Computed values

Crystal	Symmetry	Case	Functional	Remark	Result
Cs<sub>2</sub>LiTlCl<sub>6</sub>	Fm-3m	(001) in-plane biaxial strain of +1.5%	HISS	-	theoretical band gap 3.41 eV
Cu<sub>5</sub>Ag	P-6m2	-	HISS	doubtful	density of states within about 0.2 eV of the Fermi level 0.232 states/eV per atom
BaNiZnF6	P312	-	PBEsol	-	formation energy -2.62 eV per atom
MnAg3S4	I-42m	-	TM	-	density of states within about 0.4 eV of the Fermi level 0.305 states/eV per atom; spin polarisation near the Fermi level 65.64 %; largest spin moment on one atom 2.079 μB
RbCdYCl<sub>6</sub>	P312	-	r2SCAN-L	-	mean electron effective mass 0.77 electron masses
ordered CoAlSn<sub>0.5</sub>Si<sub>0.5</sub>	Imma	-	r2SCAN	-	lowest optical phonon at the zone centre (negative if imaginary) 107.4 cm⁻¹
CoNi<sub>2</sub>InSb	P3m1	-	MS-PBEl	-	formation energy -0.02 eV per atom
AlBAsSb	Pmm2	-	PET-MAD-S 1.6 (machine-learned potential)	-	shear modulus (Hill average) 48.92 GPa; Young's modulus (Hill average) 120.9 GPa; Poisson's ratio (Hill average) 0.235; Vickers hardness (empirical estimate) 7.387 GPa; longitudinal speed of sound in a polycrystal 5.471 km/s; transverse speed of sound in a polycrystal 3.219 km/s